First-principles data

Q: What does r²SCAN+rVV10 give for monoclinic CsLiPbO3 (P21/m, monoclinic)?
A: The shear modulus is 28 GPa and the Young's modulus is 73 GPa.

Q: What does r2SCAN give for Li2SiO3 (C2/m)?
A: The shear modulus is 118 GPa and the Young's modulus is 280 GPa.

Task: estimate the r2SCAN result for hexagonal LaPd2In (P63/mmc, hexagonal).
Answer: shear modulus 31 GPa and Young's modulus 83 GPa

Task: estimate the r²SCAN+U result for tetragonal BeNiMnO4 (P4122, tetragonal).
Answer: shear modulus 120 GPa and Young's modulus 302 GPa